crystal  space group  theory  bulk modulus K [GPa]
Cd₅Hg₃SSeTe₆  P1, #1  Stillinger-Weber (force field)  45
AlGaAs2  P4/mmm  PET-OMat-S (machine-learned potential)  76
Ta₃Ge₅Si  C2, #5  PET-OMAD-S (machine-learned potential)  164
Ga₆AsN₅  P31m, #157  PET-MAD-S 1.6 (machine-learned potential)  158